DFT results

At the MS2 level, GaAlNSb (space group Pmm2) shows a DOS near E$_{F}$ (about ±0.2 eV) of 0.237 states/eV per atom and an average electron speed at the Fermi level of 8.653 10⁵ m/s.
At the LDA level, hexagonal intermetallic CoAl (space group #194) (on the lattice of CoCu) shows a DOS near E$_{F}$ (about ±0.2 eV) of 1.020 states/eV per atom, an average electron speed at the Fermi level of 3.263 10⁵ m/s and a largest atomic spin magnetic moment of 0.000 μ_B.
At the PBEsol+D3(BJ) level, GaAlNAs (space group P3m1) shows a DOS near E$_{F}$ (about ±0.2 eV) of 0.081 states/eV per atom.
According to PBE, cubic vanadium cobalt silicide (VCo$_{2}$Si) (space group #225) has a DOS near E$_{F}$ (about ±0.2 eV) of 0.875 states/eV per atom, an average electron speed at the Fermi level of 1.958 10⁵ m/s, a spin polarization ratio near the Fermi energy of 56.81 % and a largest atomic spin magnetic moment of 1.058 μ_B.
According to PBE+D3(BJ), trigonal NbWS$_{2}$Se$_{2}$ (space group #156) (-1.6% biaxial strain in the (0001) plane) has a DOS near E$_{F}$ (about ±0.2 eV) of 0.455 states/eV per atom, a ΔE vs. the undeformed cell of 7.862 meV atom⁻¹ and a direction-averaged in-plane stress σ$_{ip}$ (positive for tension) of -4.038 GPa.
According to PBEsol, ScInGeO (space group R-3m) has a DOS near E$_{F}$ (about ±0.2 eV) of 0.335 states/eV per atom.
At the r2SCAN+SOC level, Hf$_{2}$InC MAX phase (+2.4% uniaxial strain along [1-100]) shows a DOS near E$_{F}$ (about ±0.2 eV) of 0.236 states/eV per atom.
At the PBEsol level, Sn2GePb (space group P3m1) shows a DOS near E$_{F}$ (about ±0.2 eV) of 0.216 states/eV per atom and an average electron speed at the Fermi level of 4.152 10⁵ m/s.